Computed values

## monoclinic zirconium oxide, selenium on the oxygen site, on the 4e site with 3 Zr + 1 O neighbours at a mean 2.21 Å
r²SCAN with HSE06 band edges results
remark: a charge may not be stable; the host's gap may be too narrow; the carriers probably lie mostly on the host's atoms
(0/2-) level relative to the valence band maximum: 5.17 eV
(0/2-) level's depth below the conduction band minimum: 0.04 eV

## wurtzite zinc(II) oxide, complex of a missing zinc atom and tin on the zinc site, charge +2, spin 1, about Cs symmetry, nucleus: O with 4 Zn at 1.95 to 1.99 Å, 3.02 Å from the atom with the most spin, mean of 2 alike
r²SCAN on HSE06 geometries results
remark: in a test radical the isotropic part was over 25% off the all-electron value
¹⁷O isotropic hyperfine coupling constant: -2.35 MHz
oxygen-17 anisotropic hyperfine constant b, defined by A∥ = a + 2b: -3.67 MHz

## gas-phase dissociative ionization e⁻ + SeH(NHMe) → SeH⁺ + NHMe + 2 e⁻
ωB97M-V//ωB97X-D3(BJ) results
remark: not checked against measurements
0 K thermochemical threshold energy: 11.93 eV

## gaseous PbMe⁻, triplet, anion of: methyllead
B2GP-PLYP-D3(BJ)//ωB97X-D3(BJ) results
remark: the singlet is spin-contaminated, so the true gap is probably about twice this
E_el(S = 0) − E_el(S = 1): 0.21 eV

## heazlewoodite-type trinickel diselenide, r2SCAN structure
PBEsol results
G/A (ballistic) across (0001): 0.373 ×10¹⁵ S/m²
G/A (ballistic) across (10-10): 0.390 ×10¹⁵ S/m²
G/A (ballistic) across (11-20): 0.389 ×10¹⁵ S/m²
G/A (ballistic) across (10-11): 0.397 ×10¹⁵ S/m²

## amorphous InGaZnO_x (In/Ga/Zn molar ratio 3/2/1), Ga atom (bonded to 5 O; 2.70 Å from the defect) at interstitial H (charge -1; as H on metal; nearest metals In at 1.7 Å, In at 2.0 Å, Ga at 2.6 Å, Ga at 2.7 Å and Ga at 3.5 Å)
r2SCAN results
remark: not checked against measurements; a learned potential made the glass; usually not the lowest form at this charge; without the cell's charged background, about 0.2 eV higher per unit of positive charge; with the core hole its sign may differ
initial-state chemical shift of the Ga 1s binding energy from its mean in the defect-free film: -0.10 eV
defect-induced initial-state shift in the Ga 1s binding energy of the same atom: 0.05 eV

## wurtzite beryllia, boron on the beryllium site, in its lowest form at each charge
r2SCAN results
remark: not checked against measurements
algebraically smallest eigenvalue of P_ij, the elastic dipole tensor, in the +1 charge state with E_F at the valence-band edge (positive if the crystal expands): -5.3 eV
intermediate principal double-force moment of the defect (elastic dipole, positive = expansive), charge +1, Fermi level at the top of the valence band: -5.3 eV
maximum eigenvalue of the elastic dipole tensor P_ij for q = +1 and E_F = E_VBM (positive = expansive): 1.2 eV

## surface reaction CH3N(CH3)CHC(CH3)O(a) → CH3N(CH)CH3(a) + CH3CO(a) over Ni-terminated Ni2Si(100) (δ phase, axes b < a < c)
rev-vdW-DF2 results
remark: not checked against measurements
reaction energy for separately adsorbed reactants and products: 0.61 eV